DFT-LDA run on WS2 (4 ML, layer sequence AbA BcB CbC BcB), stacking order: bottom → top, anions: uppercase (remark: not checked against measurements) finished: difference in mean electrostatic potential at the atomic sites (layer 2 minus layer 1, counted from the bottom) = -66.5 mV, difference in mean electrostatic potential at the atomic sites (layer 3 minus layer 2, counted from the bottom) = -1.1 mV, difference in mean electrostatic potential at the atomic sites (layer 4 minus layer 3, counted from the bottom) = -11.9 mV
DFT-LDA run on 5-layer stack of BN in Ab Bc Ab Ba Ac stacking, stacking order: bottom → top, anions: uppercase (remark: not checked against measurements) finished: difference in mean electrostatic potential at the atomic sites (layer 2 minus layer 1, counted from the bottom) = 157.6 mV, difference in mean electrostatic potential at the atomic sites (layer 3 minus layer 2, counted from the bottom) = -139.4 mV, difference in mean electrostatic potential at the atomic sites (layer 4 minus layer 3, counted from the bottom) = 0.1 mV, difference in mean electrostatic potential at the atomic sites (layer 5 minus layer 4, counted from the bottom) = 129.2 mV